Computed values

With RPBE, we obtain for the PbLa3Sb4Se4S8 (0 0 1) surface in No. 6 (remark: relaxed again to an a axis 15% longer than its try's) a DFT-RPBE adsorption energy E_ads of H of -0.80 eV, an OH adsorption energy using the revised PBE functional of Hammer, Hansen and Nørskov of 0.67 eV and an energy of adsorption of H minus that of OH using the Hammer–Hansen–Nørskov revised PBE (RPBE) functional of -1.47 eV.
Calculations on Ta5Ni21Pt5Te10 in No. 82 with r2SCAN meta-GGA yield an incompressibility of 61 GPa.
With r2SCAN meta-GGA, we obtain for the HfCu3 (30-31) surface in No. 194 a γ_surf of 1.77 J/m².
With r2SCAN+rVV10, we obtain for ZnInAlO4 in No. 10 a mean atomic volume of 11.1 Å^3/atom.